First-principles data

The Al vacancy in cubic aluminium phosphide (defect charge of -3) was studied in r2SCAN (remark: a lower structure may have been missed; this charge state may not be the stable one), where its distance of the 4 nearest-neighbour P atoms from the vacant lattice site equals 2.23 angstrom.